DFT results

- NbGeAs (P4/nmm): rSCAN near-Fermi-level density of states (DOS, window half-width ≈ 0.2 eV) 0.280 states/eV per atom
- PdNiIn (P4/nmm): HSE06 near-Fermi-level density of states (DOS, window half-width ≈ 0.2 eV) 0.374 states/eV per atom
- Pt (Fm-3m), +1% biaxial strain in the (110) plane: r2SCAN+SOC near-Fermi-level density of states (DOS, window half-width ≈ 0.2 eV) 1.582 states/eV per atom, mean magnitude of the group velocity on the Fermi surface 4.099 10⁵ m/s, Drude plasma energy ħω_p averaged over directions 7.535 eV, (ρλ)_avg over directions 4.388 10⁻¹⁶ Ω m², total energy per atom referenced to zero strain 2.607 meV per atom, average of the two in-plane principal stresses (tension taken as positive) 2.939 GPa; vs measured: unstrained Pt (Fm-3m): plasma energy 5.1 eV
- intermetallic LaScNi2Al4 (Amm2): GGA-PBEsol near-Fermi-level density of states (DOS, window half-width ≈ 0.2 eV) 0.620 states/eV per atom, G_VRH 42.99 GPa, polycrystalline Young's modulus (Hill) 111.3 GPa, Poisson's ratio (Hill) 0.294, v_L (polycrystal) 5.468 km/s, shear sound speed (polycrystalline) 2.953 km/s
- intermetallic Ag5Al (P-62m): rev-vdW-DF2 near-Fermi-level density of states (DOS, window half-width ≈ 0.2 eV) 0.273 states/eV per atom
- intermetallic Mg4PdSn (I422), fixed Mg4PdAl cell: rMS-RPBEl near-Fermi-level density of states (DOS, window half-width ≈ 0.2 eV) 0.402 states/eV per atom
- TiCuAl6 (Cmmm): HSE06 near-Fermi-level density of states (DOS, window half-width ≈ 0.2 eV) 0.558 states/eV per atom
- intermetallic SrAg5In (I-4m2): r²SCAN near-Fermi-level density of states (DOS, window half-width ≈ 0.2 eV) 0.355 states/eV per atom
- Nb4ZnSiC2 (P-6m2): LDA near-Fermi-level density of states (DOS, window half-width ≈ 0.2 eV) 0.439 states/eV per atom
- intermetallic Ti3RePd2 (P4/mmm): PBEsol+SOC near-Fermi-level density of states (DOS, window half-width ≈ 0.2 eV) 0.993 states/eV per atom
- intermetallic Ti2In (Cmcm), (001)-plane biaxial strain: -2.25%, cell clamped out of plane: HSEsol near-Fermi-level density of states (DOS, window half-width ≈ 0.2 eV) 0.460 states/eV per atom, total energy per atom referenced to zero strain 19.42 meV per atom, average of the two in-plane principal stresses (tension taken as positive) -8.272 GPa
- FeCu2Zn4 (I4/mmm): GGA-PBEsol near-Fermi-level density of states (DOS, window half-width ≈ 0.2 eV) 0.586 states/eV per atom, near-E_F spin polarization -38.21 %, max. atomic spin moment m_s 2.101 Bohr magnetons